DFT results

Within PET-MAD-S 1.6 (machine-learned potential), B6NP5 (space group No. 156) is found to have a lowest optical phonon at the zone centre (negative if imaginary) of 132.9 cm⁻¹.
Within DFT (PBEsol), orthorhombic osmium diboride is found to have a density of states within about 0.2 eV of the Fermi level of 0.205 states/eV per atom, a Drude plasma energy (mean over directions) of 4.610 eV and a resistivity times mean free path, ρλ (mean over directions) of 14.92 10⁻¹⁶ Ω m².
Within HSE06 hybrid DFT, CsNaCd2As2 (space group P-3m1) is found to have a formation energy of -0.44 eV per atom.
Within SCAN, Ti3InN (space group No. 221) (under uniaxial strain of +4.5% in the [001] direction, other dimensions fixed) is found to have an energy relative to the unstrained cell of 6.454 meV/atom and a uniaxial stress, positive in tension of 5.080 GPa.
Within DFT (PBEsol), Ca2Zn2SeTe3 (space group No. 8) (remark: doubtful) is found to have a mean electronic relative permittivity of 7.952 and a long-wavelength refractive index (mean over directions) of 2.820.
cubic strontium difluoride (space group No. 225) (relaxed from the fluorite structure) was studied in HSE06+BSE, where its binding energy of the lowest direct exciton equals 1.357 eV, its energy of the lowest bright exciton equals 7.786 eV and its refractive index at 589 nm with excitons equals 1.567. Measurements on SrF2 (Fm-3m) find a refractive index of 1.438 (single crystal, at 589 nm, undoped, refractometer).
Fe2Co (space group No. 139) (at p = 16 GPa) was studied in r2SCAN meta-GGA (remark: without LO-TO splitting), where its highest zone-center phonon equals 364 cm⁻¹.
Within r2SCAN meta-GGA, CdPt5As (space group P4/mmm) is found to have a density of 16.86 g/cm³, a mean distance to the nearest neighbour of 2.604 Å, a lattice constant a of 3.981 Å, a lattice constant c of 7.226 Å and a mean distance from the As site to its 8 nearest neighbours of 2.519 Å.
Within r2SCAN meta-GGA, Mg6NbV2Pb3 (space group No. 12) is found to have a density of 6.453 g/cm³, a mean distance to the nearest neighbour of 3.047 Å, a lattice constant a of 10.68 Å, a lattice constant b of 6.171 Å, a lattice constant c of 7.512 Å and a β of the conventional cell of 90.63 °.
Cs2Te5 (space group No. 12) was studied in r2SCAN meta-GGA, where its electron effective mass equals 0.31 electron masses.
Within DFT (PBEsol), Ga3AlN3As (space group No. 156) is found to have a lowest optical phonon at the zone centre (negative if imaginary) of 49.26 cm⁻¹.
Within HSE06 hybrid DFT, NbMo (space group No. 227) is found to have a density of states within about 0.2 eV of the Fermi level of 0.577 states/eV per atom, a mean Fermi velocity of 8.546 10⁵ m/s, a shear modulus (Hill average) of 60.25 GPa, a Young's modulus (Hill average) of 166.7 GPa, an elastic constant C11 of 397.8 GPa and an elastic constant C12 of 157.2 GPa.
Within r2SCAN+SOC, Sc3Au2Zn3 (space group No. 189) is found to have a density of states within about 0.2 eV of the Fermi level of 0.730 states/eV per atom.
Within DFT-LDA, tin monotelluride (SnTe) (space group No. 166) ((0001) biaxial strain, ε∥ = +1.5%, ε⊥ = 0) is found to have a calculated band gap of 0.00 eV. Experimentally, unstrained SnTe (NaCl type, Fm-3m) has a band gap of 0.18 eV (at L).
Within r2SCAN+SOC, HfTiVInC (space group No. 47) (remark: doubtful: the cell and its end members may not have kept one structure) is found to have an energy of mixing from HfTi2InC and HfV2InC in the P4/mmm structure of -22.45 meV/atom.
Within PET-OMat-S (machine-learned potential), KSmSe2 (space group No. 166) is found to have a volume of 30.8 Å³ per atom.
K2TiH6 (space group No. 189) was studied in DFT (PBEsol), where its elastic Debye temperature equals 515.4 K.
Within r2SCAN meta-GGA, Ta5Cr (space group No. 123) is found to have a density of states within about 0.2 eV of the Fermi level of 1.199 states/eV per atom.
Mg2La4TlGaN2 (space group No. 139) was studied in DFT-LDA (remark: doubtful: it includes the strain energy of another functional's geometry), where its energy of mixing from MgLa2TlN and MgLa2GaN in the P4/mmm structure equals 3.942 meV/atom.
Hf2MoIn (space group No. 123) was studied in HSE06 hybrid DFT, where its density of states within about 0.2 eV of the Fermi level equals 0.378 states/eV per atom and its mean Fermi velocity equals 5.307 10⁵ m/s.
Within r2SCAN meta-GGA, SrGa2Se2Te2 (space group No. 66) (remark: without LO-TO splitting) is found to have a highest zone-center phonon of 266 cm⁻¹.
SnHgSe2 (space group No. 59) was studied in optPBE-vdW, where its density of states within about 0.2 eV of the Fermi level equals 0.064 states/eV per atom.
Within r2SCAN meta-GGA, Ta2Nb2AsP3 (space group No. 8) is found to have a formation energy of -0.98 eV per atom.
K5NCl2 (space group R-3m) was studied in vdW-DF3-opt2, where its volume equals 29.4 Å³ per atom.